Calculated properties

[PBEsol] YGaAl2O6 (R32): V/N = 9.7 A^3/atom
[r2SCAN+rVV10] AsBi7Se4 (P3m1, no. 156), +1.5% shear strain between [1-100] and [0001]: near-Fermi-level density of states (DOS, window half-width ≈ 0.4 eV) = 0.365 states/eV per atom